Calculated properties

Crystal & System & Functional & Remark & Result \\
\hline
(001) BaTiO$_3$/BaZrO$_3$ perovskite SL & 1 and 1 cation planes in turn, stress-free, space group Amm2, pseudocubic axes a ≤ b & PBEsol & not checked against measurements; its symmetry isn't settled & average polar displacement of Ti along a 0.175 Å; avg. Ti polar shift ∥ b 0.175 Å; mean Ti polar displacement ⟨u$_c$⟩ 0.000 Å \\
Na/Nb co-doped BaTiO$_3$ perovskite (2 Na replacing Ba and 2 Nb replacing Ti per 8 f.u.) & monoclinic Cm, one special quasirandom structure, stress-free, pseudocubic axes a ≤ b ≤ c & LDA & not checked against measurements; includes local shifts around the defects & average polar displacement of Ti along a 0.050 Å; avg. Ti polar shift ∥ b 0.050 Å; mean Ti polar displacement ⟨u$_c$⟩ 0.140 Å \\
(111) CaTiO$_3$/CaZrO$_3$ perovskite SL & 2/2 layers, relaxed at zero stress, Pc, referred to pseudocubic axes, a ≤ b ≤ c & r²SCAN+rVV10 & not checked against measurements & average polar displacement of Ti along a 0.019 Å; avg. Ti polar shift ∥ b 0.008 Å; mean Ti polar displacement ⟨u$_c$⟩ 0.008 Å; ionic polarisation (point-charge model, formal valences) 0.2 μC cm⁻² \\